The band of the O-H stretch of hydrogen-bonded OH bonded to Si (one mode per cell) at the reacting site after the step O-HfCl(OH)2* + H2O → O-Hf(OH)3* + HCl (earlier: HfCl4 binds at O-H and loses Cl as HCl, then H2O replaces the grafted group's Cl with OH, releasing HCl (twice)) on hydroxylated α-cristobalite SiO$_{2}$(101) (single silanols, 4.9 OH/nm²) (1.6 nm² surface cell) was studied in r²SCAN+rVV10 (remark: such values missed their lab check in r2SCAN+rVV10; the product may have lower forms), where its harmonic vibrational frequency equals 3333 cm^-1 and its harmonic freq. (deuterated, H → D) equals 2433 cm^-1.